Calculated properties

We ran PBEsol on Cu5Si [R32] (on the lattice of Cu5Ge) and found that its near-Fermi-level density of states (DOS, window half-width ≈ 0.2 eV) is 0.293 states/eV per atom. When cubic Sc6Al2CN [Fm-3m] (-2.4% uniaxial strain parallel to [111]) is calculated with HSE06, the near-Fermi-level density of states (DOS, window half-width ≈ 0.2 eV) is 0.256 states/eV per atom. When WTaNbMo3 [Cmm2] is calculated with PBEsol, the near-Fermi-level density of states (DOS, window half-width ≈ 0.2 eV) is 0.525 states/eV per atom, the Voigt–Reuss–Hill shear modulus is 100.8 GPa, the polycrystalline Young's modulus (Hill) is 267.2 GPa, the ħω_p (directional average) is 7.171 eV, the orientation-averaged ρλ product is 7.919 10⁻¹⁶ Ω m² and the isotropic Poisson ratio (VRH) is 0.326. We ran OFR2 on ZrAgSn [F-43m] and found that its near-Fermi-level density of states (DOS, window half-width ≈ 0.2 eV) is 0.650 states/eV per atom and its mean Fermi velocity ⟨v_F⟩ is 4.379 10⁵ m/s. We ran r²SCAN+SOC on orthorhombic ZrZnInAl [Pmmm] and found that its near-Fermi-level density of states (DOS, window half-width ≈ 0.2 eV) is 0.242 states/eV per atom and its mean Fermi velocity ⟨v_F⟩ is 8.493 10⁵ m/s. We ran WC on orthorhombic ordered Hf0.2Zr0.8 [Immm] (+1% (010) biaxial strain) and found that its near-Fermi-level density of states (DOS, window half-width ≈ 0.2 eV) is 0.948 states/eV per atom. We ran TM on In4NP2Sb [P3m1] and found that its near-Fermi-level density of states (DOS, window half-width ≈ 0.2 eV) is 0.123 states/eV per atom. When MnAl [Pm-3m] (-1% biaxial strain in the (111) plane) is calculated with LDA, the near-Fermi-level density of states (DOS, window half-width ≈ 0.2 eV) is 1.089 states/eV per atom, the mean Fermi velocity ⟨v_F⟩ is 2.703 10⁵ m/s, the spin polarization ratio near the Fermi energy is -82.20 %, the largest atomic spin magnetic moment is 1.746 μ_B and the direction-averaged in-plane stress σ_ip (positive for tension) is -4.095 GPa. In the lab, unstrained MnAl (τ, P4/mmm) shows an ordered moment of 1.94 μB (for Mn). When orthorhombic LaYPtZn [Amm2] is calculated with r2SCAN, the near-Fermi-level density of states (DOS, window half-width ≈ 0.2 eV) is 0.879 states/eV per atom, the mean Fermi velocity ⟨v_F⟩ is 3.177 10⁵ m/s, the ħω_p (directional average) is 3.552 eV and the orientation-averaged ρλ product is 15.77 10⁻¹⁶ Ω m². We ran HSE06 on trigonal V6CN2 [P312] (lattice parameters set to Ta6CN2 values) and found that its near-Fermi-level density of states (DOS, window half-width ≈ 0.2 eV) is 0.436 states/eV per atom. We ran HSEsol on tetragonal Zr4NiSi [I422] and found that its near-Fermi-level density of states (DOS, window half-width ≈ 0.2 eV) is 0.825 states/eV per atom. When tetragonal Ti2ZnAl [P4/mmm] is calculated with rMS-RPBEl, the near-Fermi-level density of states (DOS, window half-width ≈ 0.2 eV) is 0.899 states/eV per atom and the mean Fermi velocity ⟨v_F⟩ is 3.005 10⁵ m/s. We ran r²SCAN-L on tetragonal MgCu2Ga [P4/mmm] (applied [100]–[001] shear of +1.2%) and found that its near-Fermi-level density of states (DOS, window half-width ≈ 0.2 eV) is 0.275 states/eV per atom, its mean Fermi velocity ⟨v_F⟩ is 10.64 10⁵ m/s, its E_strained − E_unstrained is 0.607 meV per atom and its shear stress component is 0.704 GPa. When tetragonal MoRuSi [I4mm] is calculated with r2SCAN, the near-Fermi-level density of states (DOS, window half-width ≈ 0.2 eV) is 0.559 states/eV per atom, the mean Fermi velocity ⟨v_F⟩ is 3.937 10⁵ m/s, the ħω_p (directional average) is 4.777 eV, the free-carrier plasma energy in the ab plane is 5.236 eV, the intraband plasma energy for polarisation parallel to the c axis is 3.692 eV and the orientation-averaged ρλ product is 10.45 10⁻¹⁶ Ω m². When rhombohedral Ti2V3Cr [R-3m] is calculated with HSE12s, the near-Fermi-level density of states (DOS, window half-width ≈ 0.2 eV) is 0.965 states/eV per atom. We ran PBEsol on tetragonal ZnZr2Sn [I4/mmm] (lattice parameters set to MgZr2Sn values) and found that its near-Fermi-level density of states (DOS, window half-width ≈ 0.2 eV) is 0.631 states/eV per atom, its mean Fermi velocity ⟨v_F⟩ is 4.557 10⁵ m/s, its ħω_p (directional average) is 4.319 eV, its free-carrier plasma energy in the ab plane is 4.790 eV, its intraband plasma energy for polarisation parallel to the c axis is 3.176 eV and its orientation-averaged ρλ product is 13.99 10⁻¹⁶ Ω m².